Zr3N2 (R3m), (11-20) surface, 6.4 Å film by DFT-PBEsol → theoretical band gap 0.00 eV
K2TiF5 (Immm), (100) surface, 8.0 Å film by DFT-PBEsol → theoretical band gap 0.21 eV
VOF3 (Cmc2_1), free-standing 2D crystal, 2 layers by rVV10 → theoretical band gap 3.08 eV
HfPtPd2 (I4/mmm) by DFT-PBEsol → theoretical band gap 0.00 eV
MgSc3Fe2 (P4/mmm), (110) surface, 6.6 Å film by DFT-r2SCAN → theoretical band gap 0.00 eV
cotunnite-type MnF2, (001) surface, 13.7 Å film by DFT-r2SCAN (remark: not the ground state; doubtful: the cells may differ in a second way, such as a distortion that only some of them made, so their differences needn't come from the stated change) → theoretical band gap 2.41 eV [experimental value: bulk MnF2 (rutile, P42/mnm): band gap = 9.0 eV]
Ta4CoNiAl6 (P2/m) by DFT-PBEsol → theoretical band gap 0.00 eV
Pd12AlCd3 (Im-3m) by DFT-PBEsol → theoretical band gap 0.00 eV
Sn4S7O (R3) by DFT-PBEsol → theoretical band gap 0.00 eV
Li3AgBi4Zr2O8Se4 (C222) by DFT-HSE06 → theoretical band gap 1.92 eV
Ir3Zn7 (C2/m), (110) surface, 14.7 Å film by DFT-HSE06 → theoretical band gap 0.00 eV
RbScGeCl6 (P312), (11-20) surface, 13.3 Å film by DFT-r2SCAN → theoretical band gap 3.52 eV